DFT results

orthorhombic F<sub>5</sub>FrHg (Imma) by r2SCAN -> product of resistivity and electron mean free path along the least favourable axis 187 ×10⁻¹⁶ Ω m², spin polarization of the current -50 %
Rb₂CaNpTe₄ (#10) by r²SCAN+rVV10 -> Rb 4p orbital occupancy per atom 6.0, normalized first moment of the occupied Rb 4p projected density of states about the VBM -11.10 eV, Np 6d orbital occupancy per atom 2.3, Np 5f orbital occupancy per atom 4.0, normalized first moment of the occupied Np 5f projected density of states about the VBM -1.16 eV, Te 5s orbital occupancy per atom 1.8
triclinic CO<sub>7</sub>Sc<sub>2</sub>Si (P-1) by r2SCAN -> elastic constant C<sub>11</sub> 314 GPa, elastic constant C<sub>12</sub> 110 GPa, elastic constant C<sub>13</sub> 73.0 GPa, elastic constant C<sub>22</sub> 240 GPa, elastic constant C<sub>23</sub> 105 GPa, elastic constant C<sub>33</sub> 259 GPa
trigonal Ba<sub>2</sub>MnO<sub>6</sub>Pt (P-3m1) by r²SCAN+U shifted to the HSE06 gap -> direct absorption edge (α = 1 μm⁻¹) 3.60 eV, calculated absorption onset energy minus bandgap 0.06 eV, direct absorption edge (α = 10 μm⁻¹) 4.07 eV, direct optical absorption coefficient α at λ = 589 nm 0.00 per μm, maximum theoretical PV efficiency for a 0.5-micrometer-thick absorber (direct absorption only) 0.9 %
AlPNCl₅ (#2) by r²SCAN+rVV10 shifted to the HSE06 gap -> direct absorption edge (α = 1 μm⁻¹) 5.57 eV, calculated absorption onset energy minus bandgap 0.07 eV, direct absorption edge (α = 10 μm⁻¹) 5.83 eV, direct optical absorption coefficient α at λ = 589 nm 0.00 per μm, maximum theoretical PV efficiency for a 0.5-micrometer-thick absorber (direct absorption only) 0.0 %
monoclinic InO<sub>3</sub>Ta (C2/m) by HSE06 -> calculated minimum direct band gap 2.49 eV, bandgap calculated with spin–orbit coupling (SOC) 2.41 eV, calculated direct gap E<sub>g</sub>,dir with spin-orbit coupling included 2.47 eV
Sc4Pd3Ga16 (P4/mmm) by r2SCAN -> ΔH<sub>f</sub> -0.53 eV per atom
monoclinic BiSb<sub>2</sub>Sc<sub>4</sub>Se (P2/m) by r2SCAN -> average volume per atom 24.6 Å³ per atom
rhombohedral NP<sub>3</sub>S<sub>3</sub>Sc<sub>8</sub> (R-3m) by r2SCAN -> interband imaginary permittivity ε″ at 0.5 eV 40, interband imaginary permittivity ε″ at 0.75 eV 15, interband imaginary permittivity ε″ at 1 eV 15, interband imaginary permittivity ε″ at 1.25 eV 13, interband imaginary permittivity ε″ at 1.5 eV 8.2, interband imaginary permittivity ε″ at 2 eV 4.9
monoclinic Gd<sub>4</sub>Po<sub>3</sub>S<sub>4</sub> (C2/m) by r²SCAN+rVV10 shifted to the HSE06 gap -> static refractive index n(0) 3.03, high-frequency dielectric constant ε<sub>∞</sub> 9.18, index of refraction at 589 nm 3.49, long-wavelength refractive-index anisotropy 0.677, optical birefringence at 589 nm 1.261, direct absorption edge (α = 1 μm⁻¹) 1.66 eV
MnPO4 (Pnma) by r²SCAN+U shifted to the HSE06 gap -> static refractive index n(0) 1.93, high-frequency dielectric constant ε<sub>∞</sub> 3.71, index of refraction at 589 nm 2.02, long-wavelength refractive-index anisotropy 0.068, optical birefringence at 589 nm 0.098, direct absorption edge (α = 1 μm⁻¹) 2.68 eV; vs measured: refractive index 1.92 (purpurite, single crystal, at 589 nm, greatest principal value), size of the birefringence 0.07 (purpurite, at 589 nm)
Ag2SO4 (I-42m) by r2SCAN -> G-modulus 10.9 GPa, Young's modulus E 30.5 GPa, ν 0.39, density 4.90 g/cm³, modulus of hydrostatic compression 35.2 GPa, universal anisotropy 2.6; vs measured: Ag2SO4 (orthorhombic, Fddd): density 5.45 g/cm³ (302.4 K)